Computed values

MgHf2N3I (1 1 0) surface (P4/mmm), 4.5 Å thick film / DFT-PBE / electron affinity 3.5 eV
Sr2HfZrO6 (P21/c), (001) surface, 5.9 Å film / DFT-PBEsol / ionization potential (IP) 5.0 eV
FeNiP (P-62m) / DFT-PBE / DOS within ~0.4 eV of EF 0.607 states/eV per atom / spin polarization ratio near the Fermi energy -52.44 % / largest atomic spin magnetic moment 1.307 μ_B
SnSi5Ge5C (Cm) / DFT-PBEsol / formation enthalpy 0.1 eV per atom
Hf2TaNbSe8, ultrathin sheet / PET-OMat-S (machine-learned potential) / mixing energy relative to isostructural HfTaSe4 and HfNbSe4 sheets -1.156 meV per atom
SiC (carborundum) (R-3m), (11-20) facet, 9.3 Å thick film / DFT (LDA) / calculated band gap 0.0 eV [expt.: bulk SiC (phase not stated): band gap = 3.0 eV (300 K, hexagonal polytype, c = 15.117 A)]
LaBiO2I2, As incorporated on the Bi sublattice (AsBi) in a sheet, 1 of 4 replaced / TPSS (remark: doubtful) / electron affinity 4.2 eV
CsRbFCl (1 1 0) surface (P4mm), 9.5 Å thick film / HSE03 / electron affinity 1.1 eV
GaAl3As2SbP (Pm), Zn incorporated on the Ga sublattice (ZnGa), 1 of 4 replaced / DFT-PBE / calculated width of the largest electronic gap close to EF 0.335 eV / calculated energy gap between occupied and unoccupied states 0.000 eV
Ge3C (R3m) / DFT-r2SCAN / DOS within ~0.4 eV of EF 0.105 states/eV per atom
Bi2Sb2Se3Te3 (Cm), ultrathin sheet, 1 monolayer / PBE+D3(BJ) / formation enthalpy -0.2 eV per atom
VCo3N (P4/mmm) / DFT-HSE06 / largest atomic spin magnetic moment 2.160 μ_B
Pt2Al3 (10-10) surface (P-3m1), 3.6 Å thick film / DFT-PBEsol / WF 4.7 eV
VWSi4 (Cmmm), (100) surface, 11.2 Å film / DFT-PBEsol / DOS within ~0.2 eV of EF 0.667 states/eV per atom
Sr2ZrTiO6 (1 0 0) surface (I4/m), 5.7 Å thick film / MACE-MPA-0 (machine-learned potential) / γ_surf 0.8 J/m²
4H-niobium(IV) selenide, neutral Se vacancy (VSe) (site 1 of 4), 36-atom simulation cell / r2SCAN+D3(BJ) / average outward displacement of the defect's nearest neighbors 0.280 angstrom / greatest distance moved by any host atom 0.649 angstrom
WMo2 (1 0 0) surface (Fmmm), 4.7 Å thick film / DFT-r2SCAN / DOS within ~0.2 eV of EF 1.301 states/eV per atom
TaWS3Se (P3m1), neutral S-on-Se antisite defect (SSe), 24-atom simulation cell / DFT (LDA) / DOS within ~0.4 eV of EF 0.351 states/eV per atom
HfSiO4 (hafnium(IV) silicate) (P-421m), (1 0 0) facet, 9.0 Å thick film / DFT-PBEsol / electron affinity 3.1 eV
HfSn3C4 (P-43m) / PET-OMat-S (machine-learned potential) / V/N 16 Å3/atom
GeBi2Te4, ultrathin sheet, with +1% equibiaxial strain applied in the sheet plane / PW91 / electron affinity 4.3 eV
Pt3S2Se4 (Cm) / DFT-PBE (remark: doubtful: it includes the strain energy of another functional's geometry) / formation enthalpy -0.3 eV per atom
MnPtSb (1 1 0) surface (F-43m), 11.0 Å thick film / DFT (LDA) / DOS within ~0.2 eV of EF 0.330 states/eV per atom / spin polarization ratio near the Fermi energy 76.14 % / largest atomic spin magnetic moment 3.949 μ_B
NaBaBi (10-10) surface (P-62m), 22.3 Å thick film / PBE+D3(BJ) / ionization potential (IP) 2.6 eV
LiAsSe2 (0 1 0) surface (Cc), 5.4 Å thick film / DFT-PBE / ionization potential (IP) 5.2 eV
Ta2W (Fmmm), (100) surface, 9.7 Å film / DFT-PBEsol / DOS within ~0.2 eV of EF 1.200 states/eV per atom
GaAlAsSb (R3m), neutral Ga vacancy, 28-atom cell / PW91 (remark: doubtful) / total spin magnetic moment of the cell 0.000 μ_B / largest atomic spin magnetic moment 0.000 μ_B
HfSnSSe3 (P3m1) / r2SCAN+D3(BJ) / lattice parameter a 3.744 angstrom / c lattice constant 12.27 angstrom
WC-type tantalum(III) nitride (11-20) surface, 10.2 Å thick film / DFT-PBE / WF 4.4 eV [expt.: TaN (phase not stated): work function = 4.3 eV (film, approximate, gate metal)]
Ge4SSe3 (Pm) / DFT (LDA) (remark: doubtful) / electron band mass 0.23 mₑ
AuGaTe2 (P3m1) / DFT-PBEsol / DOS within ~0.2 eV of EF 0.334 states/eV per atom
CaInAl2As (P3m1), (11-20) surface, 4.4 Å film / DFT-PBE / calculated band gap 0.6 eV